First-principles data

formula	space group	method	mass per unit volume [g/cm3]	average nearest-neighbor distance [Å]	lattice constant a [Å]	c [Å]	mean distance d_avg of the 12 nearest atoms from the Ag site [Å]
Fe2Co3Ag3	P4mm	DFT (PBEsol)	9.689	2.498	3.818	7.197	2.749